Calculated properties

r2SCAN+rVV10 run on α-cristobalite SiO₂(101) slab bearing 4.9 single silanols (≡Si-OH) per square nanometer of surface, band of the O-H stretch of weakly hydrogen-bonded OH bonded to Si (the 3rd highest in wavenumber of 3 such; one mode per cell) at the reacting site after the step Hf-O-H* + TiCl4 → Hf-O-TiCl3* + HCl (earlier: HfCl4 binds at O-H and loses Cl as HCl, then H2O replaces the grafted group's Cl with OH, releasing HCl (three times)), lateral cell size 1.6 nm² (remark: the product may have lower forms) finished: mean bond distance of the stretching bonds = 0.972 Å, Cartesian harmonic force constant k coupling the two atoms along their bond = 44.6 eV/Å², hydrogen-bonded H···Cl separation = 2.35 Å